Computed values

Li2LuCu2Te4 (space group R-3m)
functional: r2SCAN+D4
volume per atom: 26.0 Å³/atom

monazite-type CaSO4
functional: r2SCAN+rVV10
E_form: -2.44 eV per atom
lab value: CaSO4 (Cmcm): formation enthalpy -1432.7 kJ/mol (298 K)

Al2O3 (space group No. 8)
functional: r2SCAN meta-GGA
E_form: -3.26 eV per atom
lab value: Al2O3 (α, R-3c): formation enthalpy -1675.7 kJ/mol

CsCo2As2 (space group No. 139)
functional: r2SCAN meta-GGA
volume per atom: 21.5 Å³/atom

GeTe (space group No. 63)
functional: r2SCAN meta-GGA
total magnetic moment per atom: 0.00 μ_B/atom

K2InGaSn4 (space group No. 4)
functional: r2SCAN+rVV10
E_form: -0.27 eV per atom

ThPo5 (space group No. 63)
functional: r2SCAN+D4
density ρ: 8.40 g/cm3
ΔE vs. competing phases: 40 meV per atom
total density of states (TDOS) at E_F: 0.04 per eV per atom

Ir5Se8 (space group No. 12)
functional: r2SCAN+rVV10
density ρ: 10.38 g/cm3
ΔE vs. competing phases: 124 meV per atom
atomisation energy per atom: 4.84 eV per atom
total density of states (TDOS) at E_F: 0.26 per eV per atom